crystal & system & theory & remark & A$_{iso}$(⁶⁹Ga) [MHz] & ⁶⁹Ga anisotropic hyperfine parameter b (A∥ = a + 2b) [MHz] \\
\hline
alpha-gallium nitride & Ca-on-Ga substitution paired with a missing N atom, charge +1, spin 1/2, about Cs symmetry, nucleus: Ga with 4 N at 1.93 to 1.99 Å, 3.04 Å from the atom with the most spin, mean of 2 alike & r2SCAN on HSE06 geometries & rough, as it's sensitive to the k-mesh; the isotropic part lacks core polarization; in a test radical the isotropic part was over 25% off the all-electron value & 34.1 & 1.87 \\